(101) surface of α-cristobalite SiO2 with a single-silanol density of 4.9 nm⁻², C atom (in C2H8NOSi; bonded to 3 H and N; one of 2 alike) of the adsorbed product of the step O-SiH(NMe2)2* + H2O → O-SiH(NMe2)(OH)* + HNMe2 (earlier: SiH(NMe2)3 binds at O-H and loses NMe2 as HNMe2), surface coverage 0.61 nm⁻² by HSE06 ΔSCF on r2SCAN+rVV10 geometries (remark: not checked against measurements; the product may have lower forms) => C 1s XPS chemical shift vs. gas-phase SiH[N(CH3)2]3 (C bonded to 3 H and N) 0.17 eV
hydroxylated monoclinic HfO2(-111), with 2.3 terminal OH and 2.3 bridging OH per nm², C atom (bonded to N and 3 C) of intact adsorbed tBuNH2, coverage 0.76 per nm² by r2SCAN ΔSCF on r2SCAN+rVV10 geometries (remark: not checked against measurements) => core-level C 1s binding-energy shift (relative to C bonded to N and 3 C in gaseous tBuNH2) -0.21 eV, initial-state part of the C 1s shift (relative to C bonded to N and 3 C in gaseous tBuNH2) 0.93 eV, final-state (screening) part of the C 1s shift (relative to C bonded to N and 3 C in gaseous tBuNH2) -1.14 eV